Simulation summary

- Mg<sub>4</sub>NbS<sub>3</sub>O<sub>2</sub> in Cm: r²SCAN mean interatomic distance between oxygen and its 6 nearest neighbouring atoms 2.346 Å, mean interatomic distance between sulfur and its 6 nearest neighbouring atoms 2.539 Å